First-principles data

Formula & Symmetry & Case & Method & Remark & Result \\
\hline
ordered Hf0.5Zr0.5O2 & Pc & complex formed by a substitutional La impurity at the Hf site and a substitutional Ti impurity at the Hf site, ordered alloy, lowest-energy configuration for each charge state & r2SCAN meta-GGA & the pair may not be bound; the supercell may bias an open shell's anisotropy; not checked against measurements & slope of the formation energy with tensile biaxial strain in the (001) plane (charge -3, Fermi level at the valence band top) -223 meV/%; slope of the formation energy with tensile strain under uniaxial stress along [100] (charge -3, Fermi level at the valence band top) -9 meV/% \\
bixbyite In2O3 & Ia-3 & Zn on In's site next to Zr on In's site, in its lowest form at each charge & HSE06 hybrid DFT & the supercell may bias an open shell's anisotropy; not checked against measurements & slope of the formation energy with tensile biaxial strain in the (001) plane (charge +1, Fermi level at the valence band top, minimum over orientations) 8 meV/%; slope of the formation energy with tensile biaxial strain in the (001) plane (charge +1, Fermi level at the valence band top, maximum over orientations) 66 meV/%; slope of the formation energy with tensile strain under uniaxial stress along [110] (charge +1, Fermi level at the valence band top, minimum over orientations) 1 meV/%; slope of the formation energy with tensile strain under uniaxial stress along [110] (charge +1, Fermi level at the valence band top, maximum over orientations) 31 meV/% \\
monoclinic ZrO2 & P21/c & N on O's site next to Y on Zr's site, in its lowest form at each charge & r2SCAN meta-GGA & the supercell may bias an open shell's anisotropy; not checked against measurements & slope of the formation energy with tensile biaxial strain in the (001) plane (charge +3, Fermi level at the valence band top) -60 meV/%; slope of the formation energy with tensile strain under uniaxial stress along [100] (charge +3, Fermi level at the valence band top) -38 meV/% \\
ferroelectric orthorhombic hafnium oxide & - & complex formed by a substitutional Y impurity at the Hf site and an interstitial H atom, lowest-energy structure taken separately for each charge & HSE06 hybrid DFT & the supercell may bias an open shell's anisotropy; not checked against measurements & slope of the formation energy with tensile biaxial strain in the (001) plane (charge +1, Fermi level at the valence band top) -146 meV/%; slope of the formation energy with tensile strain under uniaxial stress along [100] (charge +1, Fermi level at the valence band top) -25 meV/% \\
β-Ga2O3 & C2/m & Li on Ga's site next to Zn on Ga's site, in its lowest form at each charge & HSE06 hybrid DFT & the pair may not be bound; the supercell may bias an open shell's anisotropy; not checked against measurements & slope of the formation energy with tensile biaxial strain in the (001) plane (charge -2, Fermi level at the valence band top) -119 meV/%; slope of the formation energy with tensile strain under uniaxial stress along [100] (charge -2, Fermi level at the valence band top) -32 meV/% \\
cubic Y2O3 & Ia-3 & Hf on Y's site next to Si on Y's site, in its lowest form at each charge & r2SCAN meta-GGA & the supercell may bias an open shell's anisotropy; not checked against measurements & slope of the formation energy with tensile biaxial strain in the (001) plane (charge -1, Fermi level at the valence band top, minimum over orientations) -64 meV/%; slope of the formation energy with tensile biaxial strain in the (001) plane (charge -1, Fermi level at the valence band top, maximum over orientations) 95 meV/%; slope of the formation energy with tensile strain under uniaxial stress along [110] (charge -1, Fermi level at the valence band top, minimum over orientations) -45 meV/%; slope of the formation energy with tensile strain under uniaxial stress along [110] (charge -1, Fermi level at the valence band top, maximum over orientations) 103 meV/% \\
rocksalt magnesium oxide & - & complex formed by a substitutional Sc impurity at the Mg site and a vacancy on the Mg sublattice, lowest-energy structure taken separately for each charge & HSEsol & the supercell may bias an open shell's anisotropy; not checked against measurements & slope of the formation energy with tensile biaxial strain in the (001) plane (charge 0, minimum over orientations) -93 meV/%; slope of the formation energy with tensile biaxial strain in the (001) plane (charge 0, maximum over orientations) -49 meV/%; slope of the formation energy with tensile strain under uniaxial stress along [110] (charge 0, minimum over orientations) -43 meV/%; slope of the formation energy with tensile strain under uniaxial stress along [110] (charge 0, maximum over orientations) -23 meV/% \\
rocksalt zirconium nitride & - & substitutional Ni impurity at the Zr site & r2SCAN meta-GGA & not checked against measurements & slope of the formation energy with tensile biaxial strain in the (001) plane 19 meV/%; slope of the formation energy with tensile strain under uniaxial stress along [100] 8 meV/% \\
rhombohedral lanthanum aluminate & R-3c & complex formed by a substitutional Hf impurity at the Al site and a vacancy on the O sublattice, lowest-energy structure taken separately for each charge & HSE06 hybrid DFT & rough, as the host's stress is far from linear; the supercell may bias an open shell's anisotropy; not checked against measurements & slope of the formation energy with tensile biaxial strain in the (001) plane (charge -1, Fermi level at the valence band top) -255 meV/%; slope of the formation energy with tensile strain under uniaxial stress along [100] (charge -1, Fermi level at the valence band top, minimum over orientations) -63 meV/%; slope of the formation energy with tensile strain under uniaxial stress along [100] (charge -1, Fermi level at the valence band top, maximum over orientations) -52 meV/% \\
alpha-alumina & R-3c & complex formed by a substitutional Ca impurity at the Al site and a substitutional Cl impurity at the O site, lowest-energy structure taken separately for each charge & DD-r2SCAN & the supercell may bias an open shell's anisotropy; not checked against measurements & slope of the formation energy with tensile biaxial strain in the (001) plane (charge +2, Fermi level at the valence band top) -501 meV/%; slope of the formation energy with tensile strain under uniaxial stress along [100] (charge +2, Fermi level at the valence band top, minimum over orientations) -229 meV/%; slope of the formation energy with tensile strain under uniaxial stress along [100] (charge +2, Fermi level at the valence band top, maximum over orientations) -103 meV/% \\
hexagonal germanium dioxide & - & complex formed by a substitutional Al impurity at the Ge site and a substitutional P impurity at the Ge site, lowest-energy structure taken separately for each charge & HSE06 hybrid DFT & the supercell may bias an open shell's anisotropy; not checked against measurements & slope of the formation energy with tensile biaxial strain in the (001) plane (charge +1, Fermi level at the valence band top) 28 meV/%; slope of the formation energy with tensile strain under uniaxial stress along [100] (charge +1, Fermi level at the valence band top, minimum over orientations) -1 meV/%; slope of the formation energy with tensile strain under uniaxial stress along [100] (charge +1, Fermi level at the valence band top, maximum over orientations) 23 meV/% \\
alpha-quartz silica & - & complex formed by a substitutional C impurity at the Si site and an interstitial Li atom, lowest-energy structure taken separately for each charge & r2SCAN meta-GGA & the supercell may bias an open shell's anisotropy; not checked against measurements & slope of the formation energy with tensile biaxial strain in the (001) plane (charge 0) -35 meV/%; slope of the formation energy with tensile strain under uniaxial stress along [100] (charge 0, minimum over orientations) -48 meV/%; slope of the formation energy with tensile strain under uniaxial stress along [100] (charge 0, maximum over orientations) 10 meV/% \\